| Compound | Space group | System | Method | Result |
|---|---|---|---|---|
| rhombohedral Cd₂HfTiO₆ | R3 | - | WC | electron effective mass 0.68 electron masses |
| orthorhombic BaZnO₂ | Pna2₁ | (100) surface plane, d_slab = 12.6 Å | DFT-r2SCAN | ionization energy 2.85 eV |
| tetragonal ScFeC₂ | P4/nmm | - | DFT-r2SCAN | density of states within about 0.2 eV of the Fermi level 0.405 states/eV per atom; spin polarisation near the Fermi level -23.38 %; largest spin moment on one atom 2.082 μB |
| cubic CaMgAgGa | F4̄3m | - | DFT-HSE06 | theoretical band gap 0.00 eV |
| tetragonal Pt₄PdAu | P4/mmm | - | PET-MAD-S 1.6 (machine-learned potential) | bulk modulus 191 GPa |
| monoclinic Zr₄Fe₂Pt₂SbAs₃ | C2 | - | DFT-PBEsol | volume 18.2 Å³ per atom |
| GaTaO4 | Pbcn | (010) surface, 5.8 Å film | DFT-PBEsol | surface energy 0.64 J/m² |
| orthorhombic Sr₅Ge₂Sb | Fmmm | neutral Sb antisite on the Ge site (SbGe), 32 atoms per supercell | rev-vdW-DF2 | density of states within about 0.4 eV of the Fermi level 0.371 states/eV per atom |